Q: What does DFT-r2SCAN give for cubic Y4CuGa12 (space group Im-3m)?
A: The electrons per atom (filled shells, Ga 4p) is 2.0 and the band centre from the Fermi level (filled shells, Ga 4p) is -3.57 eV.

Q: What does DFT-r2SCAN give for rhombohedral La3Y2 (space group R-3m)?
A: The unscreened plasma energy of free electrons is 3.03 eV, the least unscreened plasma energy over polarisations is 2.80 eV, the lowest plasmon is 10.64 eV, the plasmonic quality −ε1/ε2 at 633 nm is 0.34, the sunlight absorbed by an opaque piece is 37 % and the daylight through a 10 nm film is 20 %.

Q: What does r²SCAN shifted to the HSE06 gap give for BaBe2As2 (space group I4/mmm)?
A: The refractive index at long wavelengths is 3.21, the electronic permittivity is 10.3, the refractive index at 589 nm is 3.29, the birefringence at long wavelengths is 0.195, the birefringence at 589 nm is 0.338 and the onset of direct absorption at 1 per μm is 0.81 eV.

Task: estimate the DFT-r2SCAN result for hexagonal Cs3Rh2H9 (space group P63/mmc).
Answer: r2SCAN gap without the coupling 2.46 eV

Q: What does r²SCAN + spin-orbit coupling give for orthorhombic Sr3SbAs (space group Pmmn)?
A: The valence split off energy is 0.22 eV, the valence spin splitting is 0.00 meV, the valence spin splitting coefficient α is 0.00 eV Å, the conduction spin splitting is 0.00 meV and the conduction spin splitting coefficient α is 0.00 eV Å.

Task: estimate the DFT-r2SCAN result for cubic ordered Sr0.5Ca0.5Pd (space group Fm-3m).
Answer: states at the Fermi level per eV per atom of its element (Sr 4d) 0.38, states at the Fermi level per eV per atom of its element (Ca 3d) 0.26 and states at the Fermi level per eV per atom of its element (Pd 4d) 0.15

Q: What does DFT-r2SCAN give for monoclinic Sc2MgHfP4 (space group P2/m)?
A: The plasma frequency is 2.25 eV, the rms Fermi velocity is 5.66 ×10⁵ m/s, the resistivity times mean free path is 56.9 ×10⁻¹⁶ Ω m², the lowest plasma frequency is 2.19 eV, the highest plasma frequency is 2.32 eV and the resistivity times mean free path along best axis is 53.7 ×10⁻¹⁶ Ω m².

Task: estimate the r²SCAN+U+rVV10 shifted to the HSE06 gap result for triclinic MnC6O6N2H6S2F6 (space group P-1).
Answer: refractive index at 589 nm (nearly perpendicular to the ab plane) 1.49, refractive index at 589 nm (at 47° from a) 1.52 and refractive index at 589 nm (at 33° from b) 1.65

Task: estimate the DFT-r2SCAN result for orthorhombic Yb2Pd3Ge5 (space group Ibam).
Answer: bulk modulus 103 GPa

Task: estimate the r²SCAN+U+rVV10 result for orthorhombic Cs2VCl3F (space group Immm).
Answer: mean electron effective mass 1.50 m_e

Q: What does DFT-r2SCAN give for ZrNb3B4 (space group Pmm2)?
A: The volume is 11.9 Å³/atom.

Q: What does r²SCAN+U give for monoclinic SrNiF5 (space group C2/c)?
A: The mean electron effective mass is 7.70 m_e.

Q: What does DFT-r2SCAN give for cubic Ca3Ni4Al4 (space group I-43m)?
A: The shear modulus is 40.3 GPa, the Young's modulus is 104 GPa, the Poisson ratio is 0.29, the density is 3.84 g/cm³, the hydrostatic bulk modulus is 81.3 GPa and the universal anisotropy index is 0.03.

Task: estimate the DFT-r2SCAN result for monoclinic Lu2WO6 (space group C2/c).
Answer: hole mass (along c) 0.87 m_e

Q: What does DFT-r2SCAN give for tetragonal Hf2TiPtN (space group P4/mmm)?
A: The mean spins with what they induce (Ti) is 0.29 μB.

Q: What does DFT-r2SCAN give for Y2PdPt (space group Pmn21)?
A: The width of hyperbolic range is 0.00 eV and the mean interband ε2 from 800 to 2500 nm is 34.